Task: estimate the LDA result for C2Si3 (space group C2/m).
Answer: DOS within ~0.2 eV of E$_F$ 0.114 states/eV per atom

Q: What does r2SCAN give for Mg$_2$ScPt$_3$ (space group P4/mmm, No. 123)?
A: The mean atomic volume is 16.3 Å^3/atom.

Task: estimate the PBEsol+DMFT result for TaMoS$_3$Te (space group P3m1, No. 156) (+1% biaxial strain in the (0001) plane).
Answer: max. long-lived d moment (PM state) 0.061 μ_B, max. d-shell μ$_{inst}$ 1.750 μ_B and QP mass enhancement 1.008

Q: What does rSCAN give for TaVCN (space group P-3m1)?
A: The DOS within ~0.2 eV of E$_F$ is 0.649 states/eV per atom.

Q: What does mBEEF give for Sn$_3$PtS$_6$Se$_2$ (space group P3m1, No. 156)?
A: The theoretical E$_{gap}$ is 0.63 eV.

Task: estimate the HISS result for MoNb$_2$W$_3$ (space group P4/mmm, No. 123).
Answer: mean atomic volume 16.2 Å^3/atom

Q: What does MN15-L give for VMnGa (space group I4mm) (-1.5% uniaxial strain along [001])?
A: The theoretical E$_{gap}$ is 0.00 eV.

Task: estimate the PBEsol result for Tl$_2$MnSnTe$_4$ (space group I$\bar{4}$2m, No. 121).
Answer: formation energy -0.16 eV atom⁻¹

Task: estimate the MACE-MPA-0 (machine-learned potential) result for CsAg2CeCl6 (space group R3).
Answer: formation energy -1.58 eV atom⁻¹

Task: estimate the GW (G0W0 from HSE06) result for LiY$_2$AuO$_2$Te$_2$ (space group P$\bar{4}$m2, No. 115).
Answer: theoretical E$_{gap}$ 1.66 eV

Q: What does PBEsol+D3(BJ) give for SrSiSO6 (space group P312)?
A: The formation energy is -2.29 eV atom⁻¹.

Experiment gives Ca3Al2O6 (Pa-3) a Young's modulus of 145 GPa.
Q: What does PBEsol give for Ca$_3$Al$_2$O$_6$ (space group I4/mmm, No. 139)?
A: The hole effective mass m$_h$* harmonically averaged over directions is 1.011 m0, the modulus of rigidity (Hill average) is 74.94 GPa, the VRH-averaged elastic modulus E is 191.6 GPa, the C$_{11}$ is 221.3 GPa and the C$_{12}$ is 167.8 GPa.